With RPBE, we obtain for diffusion of the interstitial O along the coincidence interface of Si-terminated CoSi2(111) with Ru(0001) (domain matching at 7:13 surface unit cells, 5.2° twist, Ru carrying strains of 2% and 2%) (remark: the same calculation in r2SCAN missed its lab check; an idealized interface) an energy change on moving the defect from bulk CoSi₂ to the boundary (negative if energetically favourable) of -0.81 eV.